Calculated properties

GGA-PBEsol predicts that Mn$_2$Rh$_4$AlSi (space group P4/mmm, #123) has a net moment of 1.1 μB/atom.
HSE06 hybrid DFT gives tantalum substituting for titanium (Ta$_{Ti}$) in A15 Ti$_3$Pd (sublattice concentration 1/24) a density of states within about 0.4 eV of the Fermi level of 0.838 states/eV per atom.
GGA-PBEsol predicts that a neutral cobalt vacancy (Vac$_{Co}$) in VCoPtPd (space group I$\bar{4}$m2, #119) (32-atom supercell) (remark: doubtful) has a density of states within about 0.4 eV of the Fermi level of 1.018 states/eV per atom, a spin polarisation near the Fermi level of -34.29 %, a net spin moment of the cell of 3.012 μB and a largest spin moment on one atom of 1.304 μB.
HISS predicts that the (100) surface of anti-B-sesquioxide-type trimagnesium dinitride (15.3 Å thick layer) (remark: doubtful: it includes the strain energy of another functional's geometry) has a surface energy of 1.7 J/m2.
HSEsol gives the (100) surface of LaAu$_3$As$_2$ (space group P$\bar{1}$, #2) (8.4 Å thick layer) a work function of 3.7 eV.
DFT-LDA predicts that vanadium substituting for tantalum (next to 6 Nb, 6 Ta and 2 W) in Ta$_5$Nb$_5$W$_2$ (space group C2/m, #12) (sublattice concentration 1/15) has a density of states within about 0.4 eV of the Fermi level of 1.139 states/eV per atom.
r2SCAN+SOC gives a neutral tin antisite on the sulfur site (Sn$_{S}$) in PbSnSSe (space group P2/m, #10) (vs. pure elements, 32 atoms/cell) (remark: doubtful: it includes the strain energy of another functional's geometry) a defect formation energy of 1.9 eV.
HSEsol predicts that the (010) surface of CuGe$_2$As$_3$ (space group Cc, #9) (17.8 Å thick layer) has a theoretical band gap of 0.0 eV.
SCAN predicts that WMoSeTe$_3$ (space group Pmn2$_1$, #31) (remark: doubtful: it includes the strain energy of another functional's geometry) has an energy of formation of -0.2 eV/atom.
r2SCAN meta-GGA gives the (101) surface of YB$_2$C$_2$ (space group I4/mcm, #140) (10.6 Å thick layer) a density of states within about 0.2 eV of the Fermi level of 0.184 states/eV per atom.
r2SCAN meta-GGA gives Sn substituting for Ga (next to 1 Ga and 3 Te) in a sheet of Ga2TeS (1 in 18) a theoretical widest gap near the Fermi level of 0.979 eV and a theoretical gap between filled and empty levels of 0.000 eV.
optB88-vdW predicts that the (110) surface of BaHfSe$_3$ (space group Cmcm, #63) (10.0 Å thick layer) (remark: doubtful: it includes the strain energy of another functional's geometry) has a surface energy of 0.5 J/m2.
GGA-PBEsol gives a Na dopant on a Co site in fct CoPt (1 in 16) a substitution energy of 1.2 eV.
HISS gives silver substituting for magnesium (Ag$_{Mg}$) in MgSc$_3$Ru$_2$ (space group P4/mmm, #123) (with 11.1% silver) a density of states within about 0.4 eV of the Fermi level of 0.470 states/eV per atom.
HSE06 hybrid DFT gives the (11$\bar{2}$0) surface of ScAgSn (space group P$\bar{6}$m2, #187) (11.7 Å thick layer) (remark: doubtful: it includes the strain energy of another functional's geometry) a surface energy of 1.1 J/m2.
TASK predicts that the neutral hydrogen self-interstitial (H$_{i}$) in AgCN$_4$H$_4$ (space group P$\bar{1}$, #2) (40-atom supercell) (remark: doubtful: differences from other cells or methods may come from unequal k-meshes, smearings or other settings) has a largest spin moment on one atom of 0.337 μB.
GGA-PBEsol gives Hf substituting for Ta (site 1 of 2) in Ta3Nb8 (space group C2/m) (11.1% Hf) a density of states within about 0.4 eV of the Fermi level of 1.378 states/eV per atom.
GGA-PBEsol predicts that a neutral Ga-on-As antisite (site 2 of 8) in In3GaAl4As8 (space group Cm) (32-atom cell, from the pure elements) (remark: doubtful) has a defect formation energy of 2.1 eV.
GGA-PBEsol gives germanium substituting for carbon (Ge$_{C}$) (site 2 of 3) in Nb$_2$Ti$_3$C$_5$ (space group R$\bar{3}$m, #166) (sublattice concentration 1/20) a density of states within about 0.4 eV of the Fermi level of 0.315 states/eV per atom.
r2SCAN meta-GGA gives a neutral Ba interstitial in BaFeO6I (space group P312) (27-atom cell) (remark: not the ground state) a theoretical widest gap near the Fermi level of 0.704 eV and a theoretical gap between filled and empty levels of 0.000 eV.
r2SCAN meta-GGA gives nickel substituting for chromium (Ni$_{Cr}$) in cubic copper(II) chromite (with 12.5% nickel) (remark: doubtful) a density of states within about 0.4 eV of the Fermi level of 0.443 states/eV per atom, a spin polarisation near the Fermi level of 99.64 %, a net spin moment of the cell of 18 μB and a largest spin moment on one atom of 2.433 μB.
MACE-MPA-0 (machine-learned potential) predicts that neutral argon in an interstitial position (Ar$_{i}$) in In$_4$AlPAs$_4$ (space group Cm, #8) (vs. pure elements, 30 atoms/cell) has a defect formation energy of 1.5 eV.
DFT-LDA predicts that an ultrathin sheet of AlAsSiS (space group P3m1, #156) (1 monolayer) (remark: doubtful) has an electron affinity of 4.2 eV.
optPBE-vdW predicts that Rh substituting for Fe in FeCo2Ga (space group Fm-3m) (1 in 8) (remark: doubtful: it includes the strain energy of another functional's geometry) has a substitution energy of 0.7 eV.
r2SCAN meta-GGA predicts that the (10$\bar{1}$1) surface of Ni$_2$AuIn$_4$ (space group R$\bar{3}$m, #166) (10.7 Å thick layer) has a mean distance to the nearest neighbour of 2.608 Å, a distance between the film's outermost nuclei of 9.346 Å and a shortest distance between two atoms of 2.577 Å.
HSE06 hybrid DFT gives the (110) surface of Pd$_2$Ni (space group Immm, #71) (10.8 Å thick layer) a theoretical band gap of 0.0 eV.
r2SCAN+D3(BJ) gives chlorine substituting for sulfur (Cl$_{S}$) (site 1 of 6) in TaMoS$_3$Te (space group Pm, #6) (sublattice concentration 1/12) a lattice constant a of 5.800 Å, a lattice constant b of 3.303 Å, a lattice constant c of 12.97 Å, a mean distance from the doped site to its 3 nearest neighbours of 2.504 Å and a change in volume per atom of -0.290 %.
AM05 predicts that cobalt substituting for iron (Co$_{Fe}$) in iron trigallide (space group P4$_2$/mnm, #136) (sublattice concentration 1/8) (remark: doubtful: the moment doesn't fit the electron count, so bands are partly filled on this k-mesh) has a net spin moment of the cell of 0.852 μB and a largest spin moment on one atom of 0.318 μB.
GGA-PBEsol predicts that a neutral aluminum vacancy (V$_{Al}$) (site 3 of 3) in TiRh$_4$Al$_5$ (space group P4/mmm, #123) (40-atom supercell) has a density of states within about 0.4 eV of the Fermi level of 0.394 states/eV per atom.
HISS predicts that silicon substituting for arsenic (Si$_{As}$) in Sb$_4$AsTe$_7$ (space group P$\bar{3}$m1, #164) (sublattice concentration 1/4) has a density of states within about 0.4 eV of the Fermi level of 0.294 states/eV per atom.
HSE03 predicts that the (001) surface of Ca$_2$ScO$_3$ (space group Immm, #71) (4.9 Å thick layer) has a theoretical band gap of 0.0 eV.
GGA-PBEsol predicts that a neutral hafnium vacancy (V$_{Hf}$) (6-fold site) in Hf$_3$Si$_2$ (space group P4/mbm, #127) (30-atom supercell) has a density of states within about 0.4 eV of the Fermi level of 0.649 states/eV per atom.